When the etch reaction CoCl2(s) + H2O(g) → CoCl(OH)(g) + HCl(g) of bulk CoCl2 [R-3m] is calculated with r2SCAN+rVV10, the overall reaction energy per removed atom is 3.10 eV.
We ran r2SCAN + Landauer transport on Ag at the (11-22)[1-100] symmetric tilt boundary in hexagonal close-packed Ru (substitutional (Ru replaced), solute loading 1.06 atoms per nm²) (remark: this method missed its lab check on pure metals' clean boundaries; may not be converged) and found that its RA_doped − RA_clean is 0.062 fΩ m², its Sharvin-corrected specific resistance is 0.454 fΩ m², its mean electron reflection probability is 43.3 % and its Landauer conductance divided by cross-sectional area is 0.9538 ×10¹⁵ S/m².
When the band of the rock of NH2 bonded to Si (3 modes per cell) at the reacting site after the step N-H* + MoO2Cl2 → N-MoO2Cl* + HCl on dimerized Si(100)-(2×1) slab with one Si–NH2 and one Si–H bond per dimer (all Si–NH2 on the same side of the row) (1.2 nm² per periodic cell) is calculated with DFT (PBEsol) (remark: not checked against measurements; the product may have lower forms), the IR intensity per cell with the field normal to the surface is 1.7 km/mol.
We ran r2SCAN+rVV10 on ZrO2:Sn (Pca2₁, Sn on 6.25% of cation sites) (uniform switching through the tetragonal structure, (111) film, ε_biax = 0%, one quasirandom Zr30Sn2O64 cell) and found that its average anion displacement relative to the cations is 0.559 Å and its path-averaged Z* per anion is -1.96 e.
We ran harmonic transition-state theory on rev-vdW-DF2 on the reaction Ru(Me-amd)2(CO)2* → Ru(Me-amd)2(CO)* + CO* on Al-terminated RuAl(100) precovered with 1.9 CH3CH(CH2)CH3 per nm² (1.61 nm² cell, Me-amd: N,N'-dimethylacetamidinate) (remark: this method missed its lab check on clean surfaces' barriers; the saddle has no imaginary mode on a rigid slab; DFT didn't follow the whole path; may be too fast, as any rise to the separated fragments isn't counted) and found that its log10(k1/s⁻¹), forward step, T = 200 °C is 6.1, its log10(k1/s⁻¹), forward step, T = 300 °C is 7.1, its log10(k1/s⁻¹), forward step, T = 400 °C is 7.7 and its base-10 logarithm of the reaction probability per incident gas molecule at 300 °C, if not blocked by the layer is 0.0.
We ran DFT (r2SCAN) on an O atom (bonded to 2 In and 2 Zn; to 1 In and 2 Zn without the defect; 3.02 Å from the defect) at interstitial H (charge -1; as a hydroxyl; nearest metals In at 2.2 Å, In at 2.5 Å, Zn at 2.5 Å, In at 2.9 Å and Zn at 3.2 Å) in amorphous oxide of In and Zn in the atomic ratio 2:1 (remark: not checked against measurements; a learned potential made the glass; it may ionize in a larger cell; metals trap two of the electrons, and in HSE06 such forms are almost never as stable as charge +1; without the cell's charged background, about 0.2 eV higher per unit of positive charge; with the core hole its sign may differ) and found that its initial-state O 1s core-level shift (CLS) from the mean O binding energy in the defect-free film is 0.30 eV and its initial-state O 1s core-level binding energy shift relative to the same atom in the defect-free structure is 0.28 eV.
When Sc on Si's site next to a vacancy of C in 4H-SiC [P63mc] (4H polytype, charge -2, spin 1/2, on the hexagonal site of C and the quasi-cubic site of Si, about Cs symmetry, nucleus: Sc with 4 C at 2.18 to 2.95 Å, part of the defect and with the most spin) is calculated with PBEsol on HSE06 geometries, the integrated spin magnetization in the atom's Voronoi volume is 0.199 electrons.
When the O–vacancy complex (O(N)–v(Ga)) in hexagonal gallium nitride (total spin moment of 1 μB in the +1 charge state and 2 μB in the 0 charge state) is calculated with hybrid DFT (HSE06) (remark: the spin is unsure; may be a broken-symmetry spin state; such energies were too low in their lab check), the Eem^vert (e⁻ capture, initial q = +1) is 1.89 eV, the vertical excitation energy from the defect level to the CBM, initial charge state 0 is 2.97 eV, the Eem for hole capture at q = 0 (vertical, if radiative) is 0.24 eV and the vertical photoionisation energy for hole release from charge state +1 is 1.32 eV.
We ran DFT (r2SCAN) on a Ga atom (bonded to 4 O; 3.39 Å from the defect) at an O vacancy (charge +2; the missing O was bonded to 2 In and 1 Ga; nearest metals Ga at 2.1 Å, In at 2.2 Å, In at 2.4 Å, Ga at 2.9 Å and Ga at 3.4 Å) in amorphous oxide of In and Ga in the atomic ratio 1:2 (remark: not checked against measurements; a learned potential made the glass; without the cell's charged background, about 0.2 eV higher per unit of positive charge; with the core hole its sign may differ) and found that its initial-state Ga 1s core-level shift (CLS) from the mean Ga binding energy in the defect-free film is -0.34 eV and its initial-state Ga 1s core-level binding energy shift relative to the same atom in the defect-free structure is -0.05 eV.
When the reaction O-W(NtBu)2(NMe2)* + NH3 → O-W(NtBu)2(NH2)* + HNMe2 (co-reactant's ligand exchange; following O-H* + W(NtBu)2(NMe2)2 → O-W(NtBu)2(NMe2)* + HNMe2; the grafted W is bonded to one O of the surface) on low-cristobalite SiO2(101) carrying 4.9 single (Q³) SiOH groups per 100 Å² (A_cell = 1.63 nm²) is calculated with transition-state theory on r2SCAN+rVV10 (remark: this method missed its lab check on barriers; a higher saddle may lie on the way; the products lie above the transition state), the log10 of the gas-surface reaction rate per available site (s⁻¹) at a reactant partial pressure of 1 Torr and 100 °C is -1.7, the log10 of the gas-surface reaction rate per available site (s⁻¹) at a reactant partial pressure of 1 Torr and 200 °C is -1.1, the log10 of the gas-surface reaction rate per available site (s⁻¹) at a reactant partial pressure of 1 Torr and 300 °C is -0.7, the log10 of the gas-surface reaction rate per available site (s⁻¹) at a reactant partial pressure of 1 Torr and 400 °C is -0.4, the log10(k/s⁻¹) from the adsorbed state at 100 °C is 0.0 and the log10(k/s⁻¹) from the adsorbed state at 200 °C is 2.3.
When Mg-Ti co-doped wurtzite Al0.75Sc0.25N with 8.33% Mg and 8.33% Ti on the cation sites (stress-free, one Al28Sc12Ti4Mg4N48 SQS, most favourable unconstrained ferroelectric reversal path identified in a cell of 48 f.u.) is calculated with DFT (r2SCAN) (remark: not checked against measurements), the activation barrier for ferroelectric switching is 54.3 meV per formula unit.
We ran hybrid DFT (HSE06) on Y on La's site in hexagonal La2O3 [P-3m1] (charge -1, spin 1/2, about Cs symmetry) (remark: the defect's images may have set the spin's place) and found that its spin population summed over all La atoms is 0.45 electrons, its spin population summed over all O atoms is 0.48 electrons and its spin population summed over all Y atoms is 0.06 electrons.
When the Hf–Si complex (Hf(Al)–Si(Al)) in sapphire (alumina) (charge -1, spin 1/2, about C3 symmetry, nucleus: Si with 3 O at 1.87 Å, part of the defect and with the most spin) is calculated with r2SCAN on HSE06 geometries (remark: this charge is never the stable one), the integrated spin magnetization in the atom's Voronoi volume is 0.487 electrons.
We ran PBEsol ΔSCF on HSE06 geometries on a Ga atom (bonded to 1 O at 2.26 Å and 2 As at 2.58 to 2.65 Å; 0.0 Å from the defect's centre; 0.2 Å into the GaAs from the interface) at a Ga dangling bond (backed by two As and one O) (charge -1; 0.2 Å into the GaAs from the interface) in a stack of Ga-terminated GaAs(001) capped with Al2O3 (remark: atoms' shifts narrowly missed their lab check; one small model of the interface; includes a wider rearrangement of the stack) and found that its ΔEB(Ga 2p) with respect to the mean EB inside the GaAs without the defect is -0.72 eV, its Ga 2p initial-state shift with respect to the average binding energy in the interior of the GaAs without the defect is -1.20 eV and its Ga 2p core-level shift due to final-state screening, measured from the interior average of the GaAs with the defect absent is 0.48 eV.
When the reaction Al(CH3CH(CH2)CH3)2(Cp)* → Al(CH3CH(CH2)CH3)2* + (Cp)* on Al/Cu-terminated η2-CuAl(001) (axes b < c < a) is calculated with r2SCAN+rVV10//rev-vdW-DF2 (remark: the same calculation in rev-vdW-DF2 missed its lab check; an adsorbate's ring lies on the surface, and has nearly left its metal), the energy barrier for the surface reaction from the adsorbed initial state is 0.30 eV.
We ran DFT (PBEsol) on a single Cu adatom on Au(111) under 1.5% of biaxial tension (remark: the same calculation in r2SCAN+rVV10 missed its lab check on metal adatoms) and found that its Eb of the adatom relative to the free atom (negative = bound) is -3.093 eV.
When Nb on Zr's site next to interstitial F in monoclinic ZrO2 [P21/c] (charge +1, spin 1/2, about C1 symmetry, nucleus: Zr with 7 O at 2.05 to 2.28 Å, 4.27 Å from the atom with the most spin) is calculated with hybrid DFT (HSE06) (remark: a lower, rearranged state exists; the isotropic part is numerically unsure by about 3 MHz; the isotropic part lacks core polarization), the smallest-magnitude principal value of the ⁹¹Zr hyperfine tensor is -6.04 MHz, the intermediate-magnitude principal value of the ⁹¹Zr hyperfine tensor is -6.10 MHz and the largest-magnitude principal value of the ⁹¹Zr hyperfine tensor is -13.7 MHz.
We ran DFT (r2SCAN) on an In atom (bonded to 5 O; to 6 O without the defect; 2.80 Å from the defect) at an O vacancy with one H 3.9 Å away (charge -1; as H on metal; the missing O was bonded to 1 In, 2 Ga and 1 Zn; the metals nearest to the vacant site are Zn at 1.5 Å, Ga at 1.8 Å, Ga at 2.1 Å, Zn at 2.6 Å and In at 3.6 Å) in amorphous In-Ga-Zn-O (In:Ga:Zn = 2:3:1) (remark: not checked against measurements; a learned potential made the glass; metals trap two of the electrons, and in HSE06 such forms are almost never as stable as charge +1; without the cell's charged background, about 0.2 eV higher per unit of positive charge; with the core hole its sign may differ) and found that its initial-state In 1s core-level shift (CLS) from the mean In binding energy in the defect-free film is 0.01 eV and its initial-state In 1s core-level binding energy shift relative to the same atom in the defect-free structure is 0.05 eV.
We ran r2SCAN+rVV10 on Hf0.5Zr0.5O2 (polar orthorhombic, No. 29) doped with Al and Ta on 6.25% and 6.25% of the cation sites respectively (0% biaxial strain relative to the polar phase's (001) plane, lowest-energy orientation for this phase, one Hf14Zr14Al2Ta2O64 SQS cell) and found that its CN_eff(Ta) is 6.5, its mean bond length of tantalum atoms is 2.037 Å, its CN_eff(O) is 3.3 and its mean bond length of oxygen atoms is 2.111 Å.
We ran HSE06 on r2SCAN geometries on an In atom (bonded to 5 O; 2.85 Å from the defect) at interstitial H (charge +1; as a hydroxyl; nearest metals Ga at 2.6 Å, In at 2.7 Å, In at 2.8 Å, In at 2.9 Å and Zn at 3.3 Å) in amorphous In-Ga-Zn-O (In:Ga:Zn = 5:1:6) (remark: such values missed their lab check, which had only other elements; a learned potential made the glass) and found that its ¹¹⁵In nuclear quadrupole coupling constant (C_Q) is 133 MHz.
When an O atom (neighbours In at 2.14 Å (which has 5 O), In at 2.17 Å (6 O), Zn at 2.18 Å (5 O), In at 2.19 Å (6 O); 2.9 Å from the defect) at an O vacancy holding one H (charge +1; as H on metal; the missing O was bonded to 1 In and 2 Ga; nearest metals Ga at 1.7 Å, In at 2.7 Å, Ga at 2.9 Å, Ga at 3.0 Å and Zn at 3.1 Å) in amorphous In-Ga-Zn-O (In:Ga:Zn = 1:2:1) is calculated with HSE06 ΔSCF on r2SCAN geometries (remark: not checked against measurements; a learned potential made the glass; without the cell's charged background, about 0.2 eV higher per unit of positive charge), the O 1s chemical shift in binding energy, referenced to the average of all O sites in the defect-free film is -0.92 eV.
We ran DFT (PBEsol) on an individual Zr adatom at the Al(111) B-step with triangular microfacets (remark: the same calculation in r2SCAN+rVV10 missed its lab check on barriers; the search for paths was incomplete; a lower site may have been missed; the adatom is metastable, as it's lower once it enters or rearranges the surface; a saddle lies slightly off the traced path) and found that its migration barrier on the upper terrace, by hopping is 0.250 eV, its hop barrier for an adatom attached at the step's foot, moving along the step is 0.139 eV, its step-descent barrier by hopping, from the upper step edge is 0.989 eV, its Ehrlich–Schwöbel barrier via hopping (saddle-point energy at the step minus that on the terrace) is 0.986 eV, its step-down diffusion barrier via atomic exchange, relative to the upper-edge site is 0.002 eV and its ΔEES for the exchange mechanism, ETS(descent) − ETS(terrace) is 0.000 eV.
We ran hybrid DFT (HSE06) on substitutional Be on the Ga site (Be(Ga)) in Al3GaP4 [P-43m] (ordered alloy) (remark: not checked against measurements) and found that its max. stable charge state q is 0.00 e and its q_min (lowest stable charge state) is -1 e.
We ran r2SCAN on r2SCAN+rVV10 geometries on the reaction La-O + NH3 → La-NH2 + H-O of one molecule with one La-O bond in La2Si2O7 (amorphous) (lowest identified by screening such bonds) (remark: barely checked against measurements; a learned potential made the glass; probably about 0.2 eV too low, to judge by coupled cluster on molecules; the search is unsure in glasses with a metal; the attacked bond doesn't fully break) and found that its TS energy (relative to the isolated molecule and bare glass) is 0.22 eV.
When the reaction Si-O + HF → Si-F + H-O of one molecule with one Si-O bond in CaMgSi2O6 (amorphous) (attack at the Si of one SiO4 unit, 1.65 Å bond taken as typical, leaving O shared by 2 Si with a bridging angle of 121°) is calculated with transition-state theory on r2SCAN+rVV10 (remark: not checked against measurements; a learned potential made the glass; other bonds change too; includes the molecule's move from another atom, where it may react more easily; rough, as the saddle's unstable mode wasn't resolved; no tunnelling or back reaction), the log10(A/s⁻¹) at 25 °C (ZPE term included in A) is 11.9, the log10(A/s⁻¹) at 400 °C (ZPE term included in A) is 12.5 and the log10(A/s⁻¹) at 900 °C (ZPE term included in A) is 12.7.
We ran hybrid DFT (HSE06) on the B–vacancy complex (B(Si)–v(N)) in β-silicon nitride [P63/m] (3-coordinate N site, mean N–Si bond length 1.73 Å, spin-only moments 0 μB (charge 0) and 1 μB (charge -1)) (remark: one charge is never the lowest (negative U); such barriers missed their lab check, and real ones can be far lower) and found that its Eb (Marcus), electron capture, q = 0 is 0.00 eV.
When a freestanding (001)-oriented ZrO2 thin film 6 cation layers thick, cut from the ferroelectric orthorhombic Pca2_1 phase (c-polar, 1×2 cell, 2 OH⁻ on the +P face and 2 H⁺ on the −P face, 1 Nb-for-Zr and 1 N-for-O per 53 Å² cell, dopants in the surface cation layer at the −P end) is calculated with one-shot HSE06 on r2SCAN+rVV10 orbitals and geometries (remark: the same calculation in r2SCAN+rVV10 missed its lab check), the Nb segregation energy relative to the central layer of the film, negative for favorable segregation is -1.213 eV per Nb.
We ran PBEsol ΔSCF on r2SCAN+rVV10 geometries on a C atom (bonded to 3 H and Al; C-Al 1.95 Å) of intact adsorbed AlMe2Cl on pristine (101) facet of anatase TiO2 (surface coverage 0.86 nm⁻²) (remark: its lab check passed, but had no case like this) and found that its C 1s core-level binding energy (CLBE, from the surface's pre-adsorption vacuum level, aligned to one measured peak) is 288.36 eV.
When a Ga atom (bonded to 4 O; 3.77 Å from the defect) at interstitial H (charge +1; as a hydroxyl; nearest metals In at 2.6 Å, In at 2.8 Å, In at 2.8 Å, Ga at 3.3 Å and In at 3.6 Å) in amorphous In-Ga oxide (In:Ga = 2:1) is calculated with LAK on r2SCAN geometries (remark: such values missed their lab check; a learned potential made the glass), the ⁷¹Ga quadrupole coupling C_Q (eQV_zz/h) is -18.5 MHz.
We ran DFT (r2SCAN) on an O atom (bonded to 2 In and 1 Ga; 3.80 Å from the defect) at an O vacancy (charge 0; the missing O was bonded to 2 In and 2 Ga; nearest metals Ga at 1.3 Å, In at 1.9 Å, In at 2.2 Å, Ga at 2.6 Å and Ga at 3.6 Å) in amorphous oxide of In and Ga in the atomic ratio 1:1 (remark: not checked against measurements; a learned potential made the glass; with the core hole its sign may differ) and found that its initial-state O 1s core-level shift (CLS) from the mean O binding energy in the defect-free film is -0.81 eV and its initial-state O 1s core-level binding energy shift relative to the same atom in the defect-free structure is -0.07 eV.
When substitutional Mn on the Zn site (Mn(Zn)) in B4 zinc oxide (charge 0, spin 5/2, about C3v symmetry, nucleus: O with 3 Zn at 1.96 to 1.97 Å and 1 Mn at 2.03 Å, 2.03 Å from the atom with the most spin, mean of 3 alike) is calculated with hybrid DFT (HSE06), the ¹⁷O principal hyperfine coupling constant (smallest in magnitude) is -5.53 MHz, the intermediate-magnitude principal value of the ¹⁷O hyperfine tensor is -5.67 MHz, the largest-magnitude principal value of the ¹⁷O hyperfine tensor is -7.37 MHz and the core-polarization contribution to the ¹⁷O isotropic hyperfine coupling constant is 1.27 MHz.
We ran DD-PBE0 on HSE06 geometries on the In–N complex (In(Hf)–N(O)) in monoclinic hafnium oxide [P21/c] (charge +1, spin 1/2, on the O site with 3 Hf at a mean 2.08 Å, about C1 symmetry, nucleus: Hf with 7 O at 2.05 to 2.27 Å, 3.08 Å from the atom with the most spin) and found that its integrated spin magnetization in the atom's Voronoi volume is 0.005 electrons.